rev-vdW-DF2 gives indium atom replacing tungsten in a free-standing 2H-WSe2 monolayer (remark: a lower bound, as the guest's own compounds aren't counted; not checked against measurements) a W-rich formation energy for charge state q = 0, with indium supplied from solid In of 4.11 eV and a Se-rich formation energy for charge state q = 0, with indium supplied from solid In of 2.63 eV.

r2SCAN+rVV10 predicts that substrate-free 1L 2H-MoTe2 with one Si adatom (remark: the same atoms are lower as another defect; not checked against measurements) has a formation energy when neutral (from diamond-structure Si) of 3.41 eV.

rev-vdW-DF2 predicts that Pd_N in free-standing monolayer h-BN (remark: not checked against measurements) has a formation energy when neutral (from fcc Pd and N2 gas) of 6.92 eV.

rev-vdW-DF2 gives tin atom replacing molybdenum in a free-standing 2H-MoS2 monolayer (remark: a lower bound, as the guest's own compounds aren't counted; not checked against measurements) a Mo-rich formation energy for charge state q = 0, with tin supplied from α-Sn of 5.36 eV and a S-rich formation energy for charge state q = 0, with tin supplied from α-Sn of 2.69 eV.

rev-vdW-DF2 predicts that Bi adatom on a freestanding InSe monolayer (remark: not checked against measurements) has a formation energy in the neutral charge state (μ_Bi from bulk Bi) of 2.39 eV.

HSE predicts that Al adatom on a freestanding GaS monolayer (remark: not checked against measurements) has a formation energy for charge state q = 0, with μ_Al from face-centered cubic Al of 2.79 eV.

rev-vdW-DF2 gives Ta on Mo's site beside an adatom of H in free-standing monolayer 2H-MoSe2 (remark: the same atoms are lower as another defect; not checked against measurements) a formation energy when neutral (from bcc Ta, H2 gas and bcc Mo) of 0.32 eV.

rev-vdW-DF2 predicts that a freestanding 2H-phase WS2 monolayer with one S atom replaced by N under 2% in-plane biaxial tension (remark: a lower bound, as the guest's own compounds aren't counted; not checked against measurements) has a formation energy at q = 0 under tungsten-rich conditions with N2 gas as the nitrogen source of 0.49 eV and a formation energy at q = 0 under sulfur-rich conditions with N2 gas as the nitrogen source of 1.72 eV.

rev-vdW-DF2 gives Sn-substitutional Ga in freestanding ML 1T-SnS2 (remark: its spin or shape changed in this method; a lower bound, as the guest's own compounds aren't counted; not checked against measurements) a Sn-rich formation energy for charge state q = 0, with gallium supplied from solid Ga of 1.00 eV and a S-rich formation energy for charge state q = 0, with gallium supplied from solid Ga of -0.11 eV.

r2SCAN+rVV10 gives Sn on Ga's site in free-standing monolayer GaTe (remark: not checked against measurements) a formation energy when neutral (from α-Sn and solid Ga) of 1.41 eV.

HSE predicts that Se-substitutional Si in freestanding ML 1T-PtSe2 (remark: a hybrid suits the metal reservoir poorly; not checked against measurements) has a formation energy when neutral (from diamond-structure Si and solid Se) of 0.99 eV.

HSE gives O on Sb's site in free-standing monolayer antimonene (buckled honeycomb) (remark: depends on the cell's size; not checked against measurements) an E_f(q = 0), O2 gas and solid Sb references of -0.27 eV and a formation energy when neutral (with Sb from the monolayer itself and the rest from the elements) of -0.22 eV.